First-principles data

α-cristobalite SiO2(101) with 4.9 Q³ silanols/nm², Fe atom (in FeHO; bonded to O, and to 2 O of the surface) of the adsorbed product of the step O-Fe(C5H5)* + H2O → O-Fe(OH)* + CpH (earlier: FeCp2 binds at O-H and loses Cp as CpH), θ = 0.61 nm⁻²
functional: r2SCAN+rVV10
remark: the product may have lower forms
bond length Fe-O: 1.83 Å
shortest bond length Fe-O (to the surface): 1.83 Å
longest bond length Fe-O (to the surface): 2.21 Å
height above the adsorbate-free surface's top heavy atom: 0.4 Å